Compound & Space group & Case & Theory & Lowest direct QP gap from one-shot GW starting from r2SCAN [eV] & Energy difference between the lowest direct and fundamental quasiparticle gaps (G₀W₀, r²SCAN starting point) [eV] \\
\hline
cubic Ba₂SiO₄ (barium orthosilicate) & P2₁3 & start: r²SCAN & G0W0 from r2SCAN & 6.50 & 0.03 \\
α-lithium aluminate & R3̄m & - & G0W0 from r2SCAN & 10.21 & 0.11 \\